{"formula": "Ga5Rh2La", "sg": "Immm", "xc": "DFT (r2SCAN)", "ε2 at 3 eV excluding the intraband (Drude) term": 11, "ε2 at 5 eV excluding the intraband (Drude) term": 7.9}
{"formula": "ZnAg2Sc", "sg": "I-4m2", "xc": "DFT (r2SCAN)", "ε2 at 3 eV excluding the intraband (Drude) term": 9.0, "ε2 at 5 eV excluding the intraband (Drude) term": 8.0}
{"formula": "AuY4C2Sb", "sg": "P-6m2", "xc": "DFT (r2SCAN)", "ε2 at 3 eV excluding the intraband (Drude) term": 8.4, "ε2 at 5 eV excluding the intraband (Drude) term": 6.1}
{"formula": "Zn3Au2Ni2", "sg": "C2/m", "xc": "DFT (r2SCAN)", "ε2 at 0.5 eV excluding the intraband (Drude) term": 62, "ε2 at 0.75 eV excluding the intraband (Drude) term": 34, "ε2 at 1 eV excluding the intraband (Drude) term": 32, "ε2 at 1.25 eV excluding the intraband (Drude) term": 21, "ε2 at 1.5 eV excluding the intraband (Drude) term": 18, "ε2 at 2 eV excluding the intraband (Drude) term": 15}
{"formula": "RhCr4V5", "sg": "P4/mmm", "xc": "DFT (r2SCAN)", "ε2 at 0.5 eV excluding the intraband (Drude) term": 77, "ε2 at 0.75 eV excluding the intraband (Drude) term": 43, "ε2 at 1 eV excluding the intraband (Drude) term": 33, "ε2 at 1.25 eV excluding the intraband (Drude) term": 29, "ε2 at 1.5 eV excluding the intraband (Drude) term": 26, "ε2 at 2 eV excluding the intraband (Drude) term": 28}
{"formula": "Ag2Cu4Y3", "sg": "C2/m", "xc": "DFT (r2SCAN)", "ε2 at 3 eV excluding the intraband (Drude) term": 8.1, "ε2 at 5 eV excluding the intraband (Drude) term": 3.5}
{"formula": "RhV11", "sg": "Immm", "xc": "DFT (r2SCAN)", "ε2 at 0.5 eV excluding the intraband (Drude) term": 78, "ε2 at 0.75 eV excluding the intraband (Drude) term": 36, "ε2 at 1 eV excluding the intraband (Drude) term": 35, "ε2 at 1.25 eV excluding the intraband (Drude) term": 32, "ε2 at 1.5 eV excluding the intraband (Drude) term": 31, "ε2 at 2 eV excluding the intraband (Drude) term": 25}
{"formula": "FeIr8", "sg": "I4/mmm", "xc": "DFT (r2SCAN)", "ε2 at 0.5 eV excluding the intraband (Drude) term": 251, "ε2 at 0.75 eV excluding the intraband (Drude) term": 142, "ε2 at 1 eV excluding the intraband (Drude) term": 88, "ε2 at 1.25 eV excluding the intraband (Drude) term": 63, "ε2 at 1.5 eV excluding the intraband (Drude) term": 52, "ε2 at 2 eV excluding the intraband (Drude) term": 39}
{"formula": "KAu5", "sg": "P6/mmm", "xc": "DFT (r2SCAN)", "ε2 at 3 eV excluding the intraband (Drude) term": 9.2, "ε2 at 5 eV excluding the intraband (Drude) term": 4.4}
{"formula": "Cu2Pt7Y3", "sg": "R-3m", "xc": "DFT (r2SCAN)", "ε2 at 0.5 eV excluding the intraband (Drude) term": 74, "ε2 at 0.75 eV excluding the intraband (Drude) term": 57, "ε2 at 1 eV excluding the intraband (Drude) term": 48, "ε2 at 1.25 eV excluding the intraband (Drude) term": 42, "ε2 at 1.5 eV excluding the intraband (Drude) term": 34, "ε2 at 2 eV excluding the intraband (Drude) term": 22}
{"formula": "AuYLaSi3", "sg": "Fmmm", "xc": "DFT (r2SCAN)", "ε2 at 0.5 eV excluding the intraband (Drude) term": 42, "ε2 at 0.75 eV excluding the intraband (Drude) term": 28, "ε2 at 1 eV excluding the intraband (Drude) term": 23, "ε2 at 1.25 eV excluding the intraband (Drude) term": 19, "ε2 at 1.5 eV excluding the intraband (Drude) term": 18, "ε2 at 2 eV excluding the intraband (Drude) term": 20}
{"formula": "Al7Ni2La3", "sg": "R-3m", "xc": "DFT (r2SCAN)", "ε2 at 3 eV excluding the intraband (Drude) term": 15, "ε2 at 5 eV excluding the intraband (Drude) term": 8.4}
{"formula": "AgSb3", "sg": "R-3m", "xc": "r2SCAN+rVV10", "ε2 at 3 eV excluding the intraband (Drude) term": 6.9, "ε2 at 5 eV excluding the intraband (Drude) term": 2.7}
{"formula": "BiAu2Pd9", "sg": "P4/mmm", "xc": "DFT (r2SCAN)", "ε2 at 3 eV excluding the intraband (Drude) term": 11, "ε2 at 5 eV excluding the intraband (Drude) term": 5.3}
{"formula": "InHF", "sg": "C2/m", "xc": "r2SCAN+rVV10", "ε2 at 0.5 eV excluding the intraband (Drude) term": 4.9, "ε2 at 0.75 eV excluding the intraband (Drude) term": 12, "ε2 at 1 eV excluding the intraband (Drude) term": 13, "ε2 at 1.25 eV excluding the intraband (Drude) term": 8.5, "ε2 at 1.5 eV excluding the intraband (Drude) term": 6.1, "ε2 at 2 eV excluding the intraband (Drude) term": 4.1}
{"formula": "AlGa3Sr2", "sg": "P-6m2", "xc": "DFT (r2SCAN)", "ε2 at 3 eV excluding the intraband (Drude) term": 15, "ε2 at 5 eV excluding the intraband (Drude) term": 6.2}
{"formula": "ZnAuAg2Mg2Sc2", "sg": "P-4m2", "xc": "DFT (r2SCAN)", "ε2 at 0.5 eV excluding the intraband (Drude) term": 87, "ε2 at 0.75 eV excluding the intraband (Drude) term": 49, "ε2 at 1 eV excluding the intraband (Drude) term": 27, "ε2 at 1.25 eV excluding the intraband (Drude) term": 18, "ε2 at 1.5 eV excluding the intraband (Drude) term": 9.8, "ε2 at 2 eV excluding the intraband (Drude) term": 7.9}
{"formula": "Mg3CuAu2", "sg": "Cmmm", "xc": "DFT (r2SCAN)", "ε2 at 0.5 eV excluding the intraband (Drude) term": 55, "ε2 at 0.75 eV excluding the intraband (Drude) term": 27, "ε2 at 1 eV excluding the intraband (Drude) term": 25, "ε2 at 1.25 eV excluding the intraband (Drude) term": 29, "ε2 at 1.5 eV excluding the intraband (Drude) term": 27, "ε2 at 2 eV excluding the intraband (Drude) term": 13}
{"formula": "Zn5Ni5Ca2", "sg": "Pmmm", "xc": "DFT (r2SCAN)", "ε2 at 0.5 eV excluding the intraband (Drude) term": 54, "ε2 at 0.75 eV excluding the intraband (Drude) term": 45, "ε2 at 1 eV excluding the intraband (Drude) term": 40, "ε2 at 1.25 eV excluding the intraband (Drude) term": 29, "ε2 at 1.5 eV excluding the intraband (Drude) term": 20, "ε2 at 2 eV excluding the intraband (Drude) term": 12}
{"formula": "Rh3SnB", "sg": "R-3m", "xc": "DFT (r2SCAN)", "ε2 at 0.5 eV excluding the intraband (Drude) term": 46, "ε2 at 0.75 eV excluding the intraband (Drude) term": 46, "ε2 at 1 eV excluding the intraband (Drude) term": 34, "ε2 at 1.25 eV excluding the intraband (Drude) term": 28, "ε2 at 1.5 eV excluding the intraband (Drude) term": 35, "ε2 at 2 eV excluding the intraband (Drude) term": 32}
{"formula": "Be8Ru3Ti", "sg": "P3m1", "xc": "DFT (r2SCAN)", "ε2 at 3 eV excluding the intraband (Drude) term": 21, "ε2 at 5 eV excluding the intraband (Drude) term": 6.9}
{"formula": "Zn11NiSr", "sg": "C2/m", "xc": "DFT (r2SCAN)", "ε2 at 3 eV excluding the intraband (Drude) term": 14, "ε2 at 5 eV excluding the intraband (Drude) term": 4.6}
{"formula": "Pd7Sc4Ge6", "sg": "Im-3m", "xc": "DFT (r2SCAN)", "ε2 at 0.5 eV excluding the intraband (Drude) term": 81, "ε2 at 0.75 eV excluding the intraband (Drude) term": 58, "ε2 at 1 eV excluding the intraband (Drude) term": 31, "ε2 at 1.25 eV excluding the intraband (Drude) term": 28, "ε2 at 1.5 eV excluding the intraband (Drude) term": 31, "ε2 at 2 eV excluding the intraband (Drude) term": 15}
{"formula": "In3Au2PdSc3", "sg": "P-62m", "xc": "DFT (r2SCAN)", "ε2 at 0.5 eV excluding the intraband (Drude) term": 9.8, "ε2 at 0.75 eV excluding the intraband (Drude) term": 20, "ε2 at 1 eV excluding the intraband (Drude) term": 30, "ε2 at 1.25 eV excluding the intraband (Drude) term": 30, "ε2 at 1.5 eV excluding the intraband (Drude) term": 26, "ε2 at 2 eV excluding the intraband (Drude) term": 28}